Simulation summary

When MgZnPN3 (Cc) is calculated with r²SCAN+rVV10, the net magnetization is 0.00 μB per atom. We ran DFT-r2SCAN on LaRuSi3 (I4mm, No. 107) and found that its net magnetization is 0.00 μB per atom. We ran DFT-HSE06 on TaSbO4 (Pnna, No. 52) and found that its net magnetization is 0.00 μB per atom. We ran DFT-HSE06 on Sr2CeO4 (distrontium cerate) (Pbam, No. 55) and found that its net magnetization is 0.00 μB per atom. When TiCu5 (F-43m, No. 216) is calculated with DFT-r2SCAN, the net magnetization is 0.00 μB per atom. We ran DFT-r2SCAN on CaAs3 (P-1, No. 2) and found that its net magnetization is 0.00 μB per atom. When TbMoO4F (P21/c, No. 14) is calculated with DFT-HSE06 (remark: 4f moments left out), the net magnetization is 0.00 μB per atom. When TaAl5 (P6322, No. 182) is calculated with rev-vdW-DF2, the net magnetization is 0.00 μB per atom. When Ta5W3 (P4/mmm, No. 123) is calculated with DFT-r2SCAN, the net magnetization is 0.00 μB per atom. When NiTeO3 (nickel tellurite) (Pnma, No. 62) is calculated with r²SCANh, the net magnetization is 0.00 μB per atom. We ran r²SCAN+U on MgMnGe2O6 (R3, No. 146) and found that its net magnetization is 0.00 μB per atom. We ran HSEsol on Zn2SiTe4 (I-4, No. 82) and found that its net magnetization is 0.00 μB per atom. When CuAlSnS4 (Imma) is calculated with r²SCAN+rVV10, the net magnetization is 0.00 μB per atom. When Sc2HfO5 (Cmcm) is calculated with DFT-r2SCAN, the net magnetization is 0.00 μB per atom. We ran r²SCAN+rVV10 on La3AlS6 (Cmc21) and found that its net magnetization is 0.00 μB per atom. When ScAlO3 (R3c) is calculated with DFT-r2SCAN, the net magnetization is 0.00 μB per atom. We ran HSE06+D3 on NbI2Br2 (Immm) and found that its net magnetization is 0.00 μB per atom. We ran DFT-r2SCAN on MnAlSi (I4mm, No. 107) and found that its net magnetization is 0.00 μB per atom. We ran DFT-r2SCAN on Sr2ZnAl7 (P-4m2, No. 115) and found that its net magnetization is 0.00 μB per atom. When Rh2TeO6 (P42/mnm, No. 136) is calculated with DFT-r2SCAN, the net magnetization is 0.00 μB per atom. When RaTa2O6 (Cmcm, No. 63) is calculated with DFT-r2SCAN, the net magnetization is 0.00 μB per atom. We ran DFT-r2SCAN on Mg2PbGeP4 (I-4, No. 82) and found that its net magnetization is 0.00 μB per atom. When CrTi3Te6 (C2/m, No. 12) is calculated with DFT-r2SCAN, the net magnetization is 0.04 μB per atom. We ran DFT-HSE06 on α-Bi2O2(SeO3) and found that its net magnetization is 0.00 μB per atom.